DFT results

formula	symmetry	system	theory	work function [eV]	lab value
In2Bi(11-20) surface	P63/mmc	t_film = 10.8 Å	PW91	3.9	-
CuSe2	Pnnm	(100) surface, 15.0 Å film	r2SCAN+rVV10	5.2	-
Ta2Ga3(100) surface	P4/m	t_film = 9.5 Å	DFT-r2SCAN	3.9	-
Ti2Sn2MoSe10	C2	two-dimensional crystal, 1L	DFT (LDA)	5.6	-
HfTe2	P-3m1	sheet, 2 layers	DFT (LDA)	5.0	-
Zr2Ir(101) surface	I4/mcm	t_film = 10.6 Å	DFT-PBEsol	3.8	-
L10 PdPt(110) surface	-	t_film = 5.8 Å	DFT-r2SCAN	5.4	-
Ag3In	-	(111)-oriented film, ca. 10 Å thick, outermost indium exchanged for gold	DFT-PBE	4.6	-
GaVC2(11-20) surface	P3m1	t_film = 8.4 Å	DFT-PBEsol	4.2	-
calcium hexaboride (CaB6)	Pm-3m	(110) surface, t_film = 11.7 Å	DFT (LDA)	5.3	CaB6 (Pm-3m): work function = 2.86 eV (Richardson constant 2.6 A/cm2K2)
orthorhombic Ag3Sn(100) surface	-	t_film = 7.2 Å	DFT-r2SCAN	4.5	-
Mn3Sn(0001) surface	P63/mmc	t_film = 6.4 Å	DFT-PBEsol	4.5	-